Computed values

r²SCAN predicts that an O atom (neighbours Zn at 2.03 Å (which has 5 O), In at 2.06 Å (5 O), In at 2.14 Å (5 O), In at 2.34 Å (6 O)) in amorphous 5:1:6 indium-gallium-zinc oxide (defect-free, melt-quenched sample 5) (remark: not checked against measurements; a learned potential made the glass) has a ΔE$_B$(O 1s, initial state) with respect to the pristine-film O average of 0.05 eV.
r2SCAN+rVV10 gives NH2 adsorbed on Ge(111), with one Cl on each top Ge atom (coverage 0.80 per nm², intact) (remark: distant slab atoms move, so it may depend on the cell's size) a Q$_{Bader}$(adsorbate), net of -0.42 e, a VL shift upon adsorption of -0.28 eV and an absolute value of the Hirshfeld magnetic moment on the adsorbate of 0.14 Bohr magnetons.